Calculations on the (10-11) surface of CaZn2N2 (space group P-3m1) with r²SCAN yield a surface energy γ of 0.94 J/m².
With r²SCAN, we obtain for the (11-20) surface of Sc3Rh4Zn (space group R-3m) a surface energy γ of 1.84 J/m².
Calculations on the (103) surface of CsAs2Te4 (space group P-1) with r²SCAN+rVV10 yield a surface energy γ of 0.23 J/m².
With r²SCAN+rVV10, we obtain for the (001) surface of K2ThS3 (space group C2/m) a surface energy γ of 0.57 J/m².